Computed values

Compound, Space group, Theory, Result
RbN4Br, P4/mmm, r²SCAN+rVV10, heat of formation -0.63 eV/atom
La2Ni2I, P6_3/mmc, r²SCAN+rVV10, crystal density 6.77 g/cm3; decomposition energy ΔEd (compound minus competing phases) -61 meV per atom; cohesive energy per atom 4.72 eV/atom; DOS at EF 0.84 per eV per atom
CaZrS2, R-3m, r²SCAN, crystal density 4.10 g/cm3; decomposition energy ΔEd (compound minus competing phases) 187 meV per atom; cohesive energy per atom 5.39 eV/atom; DOS at EF 0.50 per eV per atom
AgScSe2, P6_3mc, r²SCAN+rVV10, net magnetization 0.00 μ_B/atom